With MS1, we obtain for rhombohedral Ag3AuO2 in R-3m a directionally averaged hole effective mass (harmonic mean) of 0.448 m0.